formula	symmetry	system	method	remark	result
Cs₂CuBrCl₆ (100)	I4/mmm	7.5 Å thin film	LDA	-	E_vac − E_VBM 6.75 eV
SrCaO₂ (110)	P4/mmm	17.4 Å thin film	r2SCAN	-	E_vac − E_VBM 3.78 eV
La₅Ga₄Al (110)	P4/mmm	10.5 Å thin film	MACE-MPA-0 (machine-learned potential)	-	specific surface energy 0.78 J/m^2
monoclinic LaVO₄	-	W on the vanadium site, 1 in every 4 substituted	AM05+U	-	net μ_spin per cell 1.001 Bohr magnetons; maximum spin magnetic moment on a single atom 0.933 Bohr magnetons
half-Heusler ZrRuSb (110)	-	6.6 Å thin film	PET-OMat-S (machine-learned potential)	-	specific surface energy 1.26 J/m^2
TaAlN₂	P3m1	-	PBEsol	-	elastic stiffness c13 163.2 GPa; elastic stiffness c33 419.8 GPa; elastic stiffness c44 46.30 GPa; ν_VRH 0.346; isotropic aggregate V_P 6.127 km s⁻¹; isotropic aggregate V_S 2.971 km s⁻¹
TiVCl₆	C2/m	Cd on the vanadium site, 1 in every 4 substituted	vdW-DF-cx	doubtful	calculated largest gap near E_F 0.513 eV
Ge₆TeSe₅	Cm	-	LAK	doubtful	orientationally averaged effective hole mass (harmonic average) 0.271 m_e